Calculated properties

Q: What does PET-OMat-S (machine-learned potential) give for CdCrF4 [I4/mcm, no. 140] (under +3% shear between [110] and [001])?
A: The strain-induced change in total energy is 1.122 meV per atom and the shear stress σs is 0.882 GPa.

Q: What does PET-MAD-S 1.6 (machine-learned potential) give for Ti7CN6 [R-3m] (-1.2% uniaxial strain along [1-100])?
A: The strain-induced change in total energy is 1.587 meV per atom and the uniaxial stress (tension positive) is -4.381 GPa.

Q: What does PBEsol give for NbTi3Si8 [Pmm2, no. 25] (-2% strain applied along the [100] axis)?
A: The strain-induced change in total energy is 4.211 meV per atom and the uniaxial stress (tension positive) is -4.664 GPa.

Q: What does PET-MAD-S 1.6 (machine-learned potential) give for TiWAl [Fmm2, no. 42] (-2.4% axial strain along [010] at fixed cross-section)?
A: The strain-induced change in total energy is 8.740 meV per atom and the uniaxial stress (tension positive) is -7.427 GPa.

Q: What does PBEsol give for HfNbCr2Mo4 [P4/mmm] (+1% uniaxial strain along [001])?
A: The strain-induced change in total energy is 1.343 meV per atom and the uniaxial stress (tension positive) is 2.997 GPa.

Task: estimate the GFN1-xTB (tight binding) result for Pd [Fm-3m, no. 225] (ε_biax = -1% in the (110) plane).
Answer: strain-induced change in total energy 0.490 meV per atom and mean in-plane stress (negative in compression) -0.700 GPa

Task: estimate the PET-MAD-S 1.6+D3(BJ) (machine-learned potential) result for HfZr2S6 [P-3m1, no. 164] (under +1.5% shear between [1-100] and [11-20]).
Answer: strain-induced change in total energy 0.873 meV per atom and shear stress σs 0.838 GPa

Q: What does PET-OMat-S (machine-learned potential) give for Co3Ge2Se2 [R-3m, no. 166] (-2.4% strain applied along the [0001] axis)?
A: The strain-induced change in total energy is 3.462 meV per atom and the uniaxial stress (tension positive) is -3.369 GPa.